Calculated properties

According to r²SCAN, Al on Pt's site in a stack of monoclinic HfO2(010) between Pt(111) electrodes (in the interfacial atomic layer of the electrode at interface 1, 1 O and 9 Pt nearest neighbours, areal density 9.4×10¹³ cm⁻²) (remark: one site in one model) has a distance from the Al atom to its nearest bonded neighbour, O of 1.81 Å and a Bader charge of the Al atom of 2.28 e.

At the r²SCAN level, Al on W's site in a stack of amorphous Al2O3 between W(110) electrodes with 6.2 more O per nm² (in the electrode's outer plane at interface 1, at a site bonded to 2 O + 6 W, 8.8×10¹³ per cm²) (remark: one site in one model) shows a distance from the Al atom to its nearest bonded neighbour, O of 1.95 Å and a Bader charge of the Al atom of 1.71 e.

At the r²SCAN level, Al on N's site in a stack of amorphous HfO2 and amorphous SiO2 between TiN(001) electrodes with 1.7 more O per nm² (2.3 Å from the electrode's outer plane at interface 1 (with the amorphous HfO2), at a site bonded to 5 Ti, 8.6×10¹³ per cm²) (remark: one site in one model; the defect moves or rebonds away from this site; includes another atom's leaving its site) shows a distance from the Al atom to its nearest bonded neighbour, O of 1.85 Å and a Bader charge of the Al atom of 2.50 e.